Calculated properties

compound	symmetry	functional	result
Zr4BaN6	P2/m	r²SCAN	mean atomic volume 15.5 Å³ per atom
MnAg5In2	Pmm2	r²SCAN	highest magnetic moment on any atom 4.24 μ_B; saturation magnetisation μ_0M_s 0.34 T; magnitude of the spin polarization at the Fermi level 4 %; lowest energy among non-FM spin configurations, referenced to FM 20 meV per magnetic atom
In2Zr6C3S6	R-3	r²SCAN	mean atomic volume 20.2 Å³ per atom
C12As4N12F31I(110) surface	P1	r2SCAN+rVV10	γ_surf 0.15 J/m^2